DFT results

Within HSE06@PBE, a nanosheet of WSTe (two monolayers in the same orientation, sulfur above tungsten) is found to have a calculated lowest direct bandgap of 1.194 eV.
tetragonal Ru<sub>2</sub>ZnGe in P4/mmm, no. 123 was studied in optB88-vdW, where its E<sub>f</sub> equals 0.01 eV per atom.
Within DFT (r2SCAN), monoclinic InMgSiN<sub>3</sub> in Cc, no. 9 is found to have an electron effective mass of 0.30 m0.
Li2CuHgSb2 in P3m1 (4 + 4 superlattice) was studied in DFT (PBEsol), where its density of states N(E) averaged over approximately E<sub>F</sub> ± 0.4 eV equals 0.301 states/eV per atom.
ZrTaGe2Si2 in C2 (1 + 1 superlattice) was studied in PET-MAD-S 1.6 (machine-learned potential), where its atomic volume equals 16.2 Å³ per atom.
ZnPbHg2S2Te2 in P3m1 (3 + 3 superlattice) was studied in DFT (r2SCAN), where its E<sub>f</sub> equals -0.30 eV per atom.
Within DFT-LDA, a sheet of MoSTe (two layers, turned 180°, Te over Mo) is found to have an adhesion energy between the two layers of 0.359 J/m2.
Within DFT (PBEsol), trigonal SrCd<sub>2</sub>As<sub>2</sub> in P-3m1, no. 164 (remark: doubtful: it includes the strain energy of another functional's geometry) is found to have an E<sub>f</sub> of -0.61 eV per atom.
A sheet of InGaSSe (two layers, turned 180°, Se over Ga) was studied in HSE06@PBE, where its calculated energy gap equals 1.97 eV.
Within DFT (PBE), tetragonal Sn<sub>2</sub>Pb<sub>2</sub>Se<sub>2</sub>TeS in P4/mmm, no. 123 ((2+2) SL) is found to have a density of 6.818 g/cc, a nearest-neighbor distance averaged over all atoms of 3.016 Å, a lattice parameter a of 4.374 Å, a c lattice constant of 24.68 Å, an average distance between Te and its 6 nearest neighbours of 3.137 Å and an average distance between S and its 6 nearest neighbours of 3.045 Å.
Within PET-OMat-S (machine-learned potential), hexagonal PbGeC<sub>2</sub> in P6<sub>3</sub>mc, no. 186 is found to have a Hill shear modulus of 82.59 GPa, a Young's modulus (Voigt–Reuss–Hill average) of 202.3 GPa, an elastic stiffness c11 of 235.9 GPa, an elastic stiffness c12 of 72.38 GPa, an elastic stiffness c13 of 48.32 GPa and an elastic stiffness c33 of 293.4 GPa.
Within DFT (PBE), trigonal IrPt in P-3m1, no. 164 ((2+2) SL) is found to have a calculated energy gap of 0.00 eV.
Co2Pt3PdNi2 in Pmm2 was studied in EAM (force field), where its compression modulus equals 217 GPa.
SnSiC2 in P63mc was studied in PBEsol+D3(BJ), where its electron effective mass equals 0.31 m0.
cubic WFe<sub>2</sub>Al in Fm-3m, no. 225 was studied in DFT (r2SCAN), where its density of states N(E) averaged over approximately E<sub>F</sub> ± 0.4 eV equals 0.606 states/eV per atom, its spin polarization near the Fermi level equals 81.49 % and its maximum local spin moment equals 0.654 μ_B.
SnGeO4 in Cmmm (1 + 1 superlattice) was studied in DFT-LDA, where its calculated energy gap equals 0.75 eV.
Within DFT (r2SCAN), Hf2GeSiO8 in Cmmm is found to have an E<sub>f</sub> of -3.01 eV per atom.
trigonal HfCrCN in P3m1, no. 156 was studied in MACE-MPA-0 (machine-learned potential) (remark: not the ground state), where its Hill shear modulus equals 78.44 GPa, its Young's modulus (Voigt–Reuss–Hill average) equals 198.3 GPa, its elastic stiffness c11 equals 252.9 GPa, its elastic stiffness c12 equals 59.33 GPa, its elastic stiffness c13 equals 65.36 GPa and its elastic stiffness c33 equals 403.6 GPa.
Within SevenNet-l3i5 (machine-learned potential), monoclinic Na<sub>6</sub>ZnAlSn in Cm, no. 8 ((1+1) SL) is found to have a compression modulus of 17 GPa.
Within HSE06@PBE, tetragonal Al<sub>2</sub>PAs in P-4m2, no. 115 is found to have a calculated energy gap of 1.91 eV.
A nanosheet of HfSeTe (two monolayers stacked with a 180° twist, tellurium above tellurium) was studied in PBE+D3(BJ), where its lattice parameter a equals 3.805 Å, its nearest-neighbor distance averaged over all atoms equals 2.737 Å, its vertical distance between the top and bottom atoms equals 9.852 Å and its centre-to-centre interlayer spacing equals 6.473 Å.
Within DFT (PBE), Al2VSbO8 in P3m1 (2 + 2 superlattice) is found to have a calculated energy gap of 2.66 eV.
A sheet of In2SeS (two layers, turned 180°, S over In) was studied in r2SCAN+D3(BJ) (remark: doubtful), where its conduction band minimum below the vacuum level equals 4.34 eV.
Within DFT (PBEsol), omeiite (OsAs<sub>2</sub>) is found to have an E<sub>f</sub> of -0.25 eV per atom.